First-principles data

neutral Mg atom interacting with a neutral Tc atom in vacuum, lowest-energy electronic solution found, vs. two non-interacting atoms / scalar-relativistic PBE0 (remark: not checked against measurements) / interaction energy at a separation of 0.5 Å: 1015.3 eV / interaction energy at a separation of 0.6 Å: 564.2 eV / interaction energy at a separation of 0.7 Å: 340.2 eV / interaction energy at a separation of 0.8 Å: 217.5 eV / interaction energy at a separation of 0.9 Å: 143.1 eV / interaction energy at a separation of 1 Å: 94.23 eV
neutral K atom interacting with a neutral Rb atom in vacuum, lowest-energy electronic solution found, vs. two non-interacting atoms / scalar-relativistic LDA (remark: not checked against measurements) / interaction energy at a separation of 2 Å: 4.662 eV / interaction energy at a separation of 2.2 Å: 2.320 eV / interaction energy at a separation of 2.4 Å: 1.111 eV / interaction energy at a separation of 2.6 Å: 0.448 eV / interaction energy at a separation of 2.8 Å: 0.045 eV / interaction energy at a separation of 3 Å: -0.223 eV
neutral Ar atom interacting with a neutral V atom in vacuum, lowest-energy electronic solution found, vs. two non-interacting atoms / scalar-relativistic Hartree-Fock (remark: not checked against measurements) / interaction energy at a separation of 0.2 Å: 7994.7 eV / interaction energy at a separation of 0.25 Å: 5105.8 eV / interaction energy at a separation of 0.3 Å: 3355.0 eV / interaction energy at a separation of 0.35 Å: 2296.1 eV / interaction energy at a separation of 0.4 Å: 1622.3 eV / interaction energy at a separation of 0.45 Å: 1177.2 eV
neutral Pd atom interacting with a neutral Os atom in vacuum, lowest-energy electronic solution found, vs. two non-interacting atoms / scalar-relativistic Hartree-Fock (remark: not checked against measurements) / interaction energy at a separation of 0.4 Å: 7854.8 eV / interaction energy at a separation of 0.45 Å: 5431.0 eV / interaction energy at a separation of 0.5 Å: 3850.9 eV / interaction energy at a separation of 0.6 Å: 2088.9 eV / interaction energy at a separation of 0.7 Å: 1197.9 eV / interaction energy at a separation of 0.8 Å: 697.6 eV
neutral Sr atom interacting with a neutral La atom in vacuum, lowest-energy electronic solution found, vs. two non-interacting atoms / scalar-relativistic Hartree-Fock (remark: not checked against measurements) / interaction energy at a separation of 0.35 Å: 8280.5 eV / interaction energy at a separation of 0.4 Å: 5668.3 eV / interaction energy at a separation of 0.45 Å: 4059.7 eV / interaction energy at a separation of 0.5 Å: 3014.5 eV / interaction energy at a separation of 0.6 Å: 1745.5 eV / interaction energy at a separation of 0.7 Å: 1027.8 eV
an isolated pair of neutral V and Te atoms, lowest electronic state found, relative to the separate atoms / scalar-relativistic Hartree-Fock (remark: not checked against measurements) / interaction energy at a separation of 0.3 Å: 7727.9 eV / interaction energy at a separation of 0.35 Å: 5219.5 eV / interaction energy at a separation of 0.4 Å: 3667.5 eV / interaction energy at a separation of 0.45 Å: 2666.4 eV / interaction energy at a separation of 0.5 Å: 1972.1 eV / interaction energy at a separation of 0.6 Å: 1082.9 eV
neutral As atom interacting with a neutral Tc atom in vacuum, lowest-energy electronic solution found, vs. two non-interacting atoms / scalar-relativistic LDA (remark: not checked against measurements) / interaction energy at a separation of 1.3 Å: 37.48 eV / interaction energy at a separation of 1.4 Å: 21.86 eV / interaction energy at a separation of 1.5 Å: 11.56 eV / interaction energy at a separation of 1.6 Å: 4.935 eV / interaction energy at a separation of 1.8 Å: -1.848 eV / interaction energy at a separation of 2 Å: -4.132 eV
neutral He atom interacting with a neutral La atom in vacuum, lowest-energy electronic solution found, vs. two non-interacting atoms / scalar-relativistic ωB97M-V (remark: not checked against measurements) / interaction energy at a separation of 1.4 Å: 7.038 eV / interaction energy at a separation of 1.5 Å: 4.853 eV / interaction energy at a separation of 1.6 Å: 3.312 eV / interaction energy at a separation of 1.8 Å: 1.514 eV / interaction energy at a separation of 2 Å: 0.705 eV / interaction energy at a separation of 2.2 Å: 0.370 eV
neutral P atom interacting with a neutral Mn atom in vacuum, lowest-energy electronic solution found, vs. two non-interacting atoms / scalar-relativistic Hartree-Fock (remark: not checked against measurements) / interaction energy at a separation of 1.1 Å: 44.01 eV / interaction energy at a separation of 1.2 Å: 30.02 eV / interaction energy at a separation of 1.3 Å: 21.15 eV / interaction energy at a separation of 1.4 Å: 15.16 eV / interaction energy at a separation of 1.5 Å: 10.93 eV / interaction energy at a separation of 1.6 Å: 7.465 eV
neutral As atom interacting with a neutral Ag atom in vacuum, lowest-energy electronic solution found, vs. two non-interacting atoms / scalar-relativistic r2SCAN (remark: not checked against measurements) / interaction energy at a separation of 1.4 Å: 25.77 eV / interaction energy at a separation of 1.5 Å: 15.71 eV / interaction energy at a separation of 1.6 Å: 9.240 eV / interaction energy at a separation of 1.8 Å: 2.331 eV / interaction energy at a separation of 2 Å: -0.503 eV / interaction energy at a separation of 2.2 Å: -1.540 eV
an isolated pair of neutral H and Bi atoms, lowest electronic state found, relative to the separate atoms / scalar-relativistic LDA (remark: not checked against measurements; lacks spin-orbit coupling, which matters here) / interaction energy at a separation of 1.1 Å: 5.758 eV / interaction energy at a separation of 1.2 Å: 2.327 eV / interaction energy at a separation of 1.3 Å: 0.107 eV / interaction energy at a separation of 1.4 Å: -1.301 eV / interaction energy at a separation of 1.5 Å: -2.161 eV
an isolated pair of neutral P and S atoms, lowest electronic state found, relative to the separate atoms / scalar-relativistic ωB97M-V (remark: not checked against measurements) / interaction energy at a separation of 0.125 Å: 11998.2 eV / interaction energy at a separation of 0.15 Å: 8767.4 eV / interaction energy at a separation of 0.2 Å: 5074.2 eV / interaction energy at a separation of 0.25 Å: 3189.6 eV / interaction energy at a separation of 0.3 Å: 2157.4 eV / interaction energy at a separation of 0.35 Å: 1559.3 eV
neutral Na atom interacting with a neutral P atom in vacuum, lowest-energy electronic solution found, vs. two non-interacting atoms / scalar-relativistic CCSD(T) (remark: not checked against measurements) / interaction energy at a separation of 0.35 Å: 1089.9 eV / interaction energy at a separation of 0.4 Å: 795.1 eV / interaction energy at a separation of 0.45 Å: 605.3 eV / interaction energy at a separation of 0.5 Å: 476.9 eV / interaction energy at a separation of 0.6 Å: 278.8 eV / interaction energy at a separation of 0.7 Å: 161.0 eV
an isolated pair of neutral H and In atoms, lowest electronic state found, relative to the separate atoms / scalar-relativistic LDA (remark: not checked against measurements) / interaction energy at a separation of 0.05 Å: 9181.1 eV / interaction energy at a separation of 0.07 Å: 5733.0 eV / interaction energy at a separation of 0.1 Å: 3332.6 eV / interaction energy at a separation of 0.125 Å: 2302.6 eV / interaction energy at a separation of 0.15 Å: 1675.0 eV / interaction energy at a separation of 0.2 Å: 993.0 eV
neutral Sb atom interacting with a neutral W atom in vacuum, lowest-energy electronic solution found, vs. two non-interacting atoms / scalar-relativistic PBE0 (remark: not checked against measurements) / interaction energy at a separation of 0.9 Å: 457.5 eV / interaction energy at a separation of 1 Å: 290.8 eV
an isolated pair of neutral La atoms, lowest electronic state found, relative to the separate atoms / scalar-relativistic CCSD(T) (remark: not checked against measurements) / interaction energy at a separation of 1.5 Å: 57.47 eV / interaction energy at a separation of 1.6 Å: 38.92 eV / interaction energy at a separation of 1.8 Å: 17.16 eV / interaction energy at a separation of 2 Å: 6.427 eV / interaction energy at a separation of 2.2 Å: 1.028 eV / interaction energy at a separation of 2.4 Å: -1.281 eV
neutral Se atom interacting with a neutral Nb atom in vacuum, lowest-energy electronic solution found, vs. two non-interacting atoms / scalar-relativistic LDA (remark: not checked against measurements) / interaction energy at a separation of 0.7 Å: 653.9 eV / interaction energy at a separation of 0.8 Å: 400.5 eV / interaction energy at a separation of 0.9 Å: 255.1 eV / interaction energy at a separation of 1 Å: 164.6 eV / interaction energy at a separation of 1.1 Å: 106.6 eV / interaction energy at a separation of 1.2 Å: 69.10 eV
an isolated pair of neutral Sr and Y atoms, lowest electronic state found, relative to the separate atoms / scalar-relativistic MP2 (remark: not checked against measurements) / interaction energy at a separation of 1.6 Å: 22.85 eV / interaction energy at a separation of 1.8 Å: 11.56 eV / interaction energy at a separation of 3 Å: 0.410 eV
neutral Cr atom interacting with a neutral Tl atom in vacuum, lowest-energy electronic solution found, vs. two non-interacting atoms / scalar-relativistic r2SCAN (remark: not checked against measurements) / interaction energy at a separation of 0.3 Å: 10732.8 eV / interaction energy at a separation of 0.35 Å: 7135.7 eV / interaction energy at a separation of 0.4 Å: 4862.8 eV / interaction energy at a separation of 0.45 Å: 3431.2 eV / interaction energy at a separation of 0.5 Å: 2491.4 eV / interaction energy at a separation of 0.6 Å: 1368.2 eV
neutral As atom interacting with a neutral Rh atom in vacuum, lowest-energy electronic solution found, vs. two non-interacting atoms / scalar-relativistic CCSD(T) (remark: not checked against measurements) / interaction energy at a separation of 1 Å: 165.6 eV / interaction energy at a separation of 1.1 Å: 102.3 eV / interaction energy at a separation of 1.2 Å: 62.16 eV / interaction energy at a separation of 1.3 Å: 36.94 eV / interaction energy at a separation of 1.4 Å: 21.19 eV / interaction energy at a separation of 1.5 Å: 11.33 eV
neutral Mn atom interacting with a neutral Rb atom in vacuum, lowest-energy electronic solution found, vs. two non-interacting atoms / scalar-relativistic PBE0 (remark: not checked against measurements) / interaction energy at a separation of 0.25 Å: 9581.7 eV / interaction energy at a separation of 0.3 Å: 6331.7 eV / interaction energy at a separation of 0.35 Å: 4265.7 eV / interaction energy at a separation of 0.4 Å: 2919.5 eV / interaction energy at a separation of 0.45 Å: 2077.3 eV / interaction energy at a separation of 0.5 Å: 1527.7 eV
neutral C atom interacting with a neutral Tc atom in vacuum, lowest-energy electronic solution found, vs. two non-interacting atoms / scalar-relativistic r2SCAN (remark: not checked against measurements; r2SCAN's free Tc atom has a configuration that isn't the lowest in CCSD(T)) / interaction energy at a separation of 0.7 Å: 177.4 eV / interaction energy at a separation of 0.8 Å: 100.6 eV / interaction energy at a separation of 0.9 Å: 54.52 eV / interaction energy at a separation of 1 Å: 28.00 eV / interaction energy at a separation of 1.1 Å: 12.79 eV / interaction energy at a separation of 1.2 Å: 3.986 eV
neutral Be atom interacting with a neutral O atom in vacuum, lowest-energy electronic solution found, vs. two non-interacting atoms / scalar-relativistic Hartree-Fock (remark: not checked against measurements) / interaction energy at a separation of 0.05 Å: 6746.4 eV / interaction energy at a separation of 0.07 Å: 4339.4 eV / interaction energy at a separation of 0.1 Å: 2630.4 eV / interaction energy at a separation of 0.125 Å: 1874.1 eV / interaction energy at a separation of 0.15 Å: 1389.5 eV / interaction energy at a separation of 0.2 Å: 820.8 eV
neutral Re atom interacting with a neutral Au atom in vacuum, lowest-energy electronic solution found, vs. two non-interacting atoms / scalar-relativistic CCSD(T) (remark: not checked against measurements; lacks spin-orbit coupling, which matters here) / interaction energy at a separation of 2 Å: 2.113 eV / interaction energy at a separation of 2.2 Å: -0.595 eV / interaction energy at a separation of 2.4 Å: -1.576 eV